Simulation summary

crystal  case  theory  remark  result
bare TiSi2(001) in the C54 phase  reaction SiMe3(NMe2) → SiMe3* + NMe2* (with further changes of bonds; SiMe3(NMe2) = (dimethylamino)trimethylsilane), in-plane cell area 1.57 nm²  r2SCAN+rVV10  the slab has a lower form  dTS(Si–N) of the bond cleaved in the reaction 2.02 Å; lower limit on the imaginary-mode wavenumber at the TS 57 cm^-1
2×1-reconstructed Si(100) surface with each dimer atom capped by a single hydrogen atom  reaction Si-H* + SiH3(NSi2H6) → Si-NSi2H6* + SiH4 (ligand's swap with surface hydrogen), A_cell = 1.18 nm²  r2SCAN+rVV10  the saddle covers only part of the step  TS bond length of the new Si-N bond 2.09 Å; TS bond length of the new Si-H bond 2.00 Å; TS bond length of the scissile Si-H bond 1.59 Å; TS bond length of the scissile Si-N bond 1.83 Å